wurtzite MgO(10-10) slab, 11.4 Å film | HSE06@PBE | ionization potential (IP): 6.73 eV [observed: MgO (Fm-3m): ionisation energy 6.7 eV (MIES)]
InGaSe2 (R3m), neutral In vacancy, 28-atom cell | PBE+D3 (remark: doubtful: the moment doesn't fit the electron count, so bands are partly filled on this k-mesh) | calculated width of the largest electronic gap close to EF: 0.426 eV | calculated highest occupied to lowest unoccupied eigenvalue gap: 0.000 eV
CaAl2Si2 (P-3m1), (11-20) surface, 4.1 Å film | DFT (PBEsol) | ionization potential (IP): 4.40 eV
Y2Se2HI (Pmm2), Br substituting for Se (10-fold site), 1 in 8 | DFT-LDA (remark: doubtful: it includes the strain energy of another functional's geometry) | substitution energy E_sub: 0.29 eV
Sb2SeSTe (P2/m) | HSE06 hybrid DFT | calculated bandgap energy: 0.71 eV
InGaO3 (indium gallium oxide) (R-3), (0001) face, 14.3 Å film | WC | calculated Eg (direct): 1.533 eV [observed: bulk InGaO3 (β-Ga2O3 type, C2/m): band gap 3.3 eV (approximate)]
CoPtNi2Si4 (Pm) | r2SCAN meta-GGA | cell parameter a: 5.187 Å | length of lattice vector b: 3.365 Å | cell parameter along the c axis: 5.780 Å | ρ: 7.961 g cm⁻³ | mean nearest-neighbour distance: 2.294 Å | average distance d_avg from Co to the 10 nearest atoms: 2.492 Å
cubic perovskite TiSrO3, neutral V_Sr, 35-atom cell, from the pure elements | DFT-LDA | formation enthalpy: 9.31 eV
Sb2S3 (R-3m) | PBE+D3 (remark: doubtful: the gap is so narrow that the bands may be inverted) | electron band mass: 0.19 m_e
Zn4MgSSe4 (R3m), neutral V_Se (site 3 of 4), 30-atom cell, from the pure elements | DFT (PBEsol) | formation enthalpy: 3.53 eV
VNbO4 (Imm2), (100) surface, 7.9 Å film | RPBE | magnetization M: 0.33 μB per atom
intermetallic Fe2CoPd(001) slab (Cmcm), 8.1 Å film | DFT (PBEsol) | E_vac − EF: 4.82 eV